DFT results

Mg4IrCu (space group P4/mmm) | DFT-PBEsol | calculated band gap 0.00 eV
Ba3Hf2O7 (space group I4/mmm), Sc substituting for Hf, 1 in 4 | DFT-PBEsol | highest spin moment of any atom 0.139 μ_B